First-principles data

## ordered GaTe0.5Se0.5 in P-3m1, nanosheet, 3 layers
PBE+D3(BJ) results
remark: doubtful
valence band maximum below the vacuum level: 4.9 eV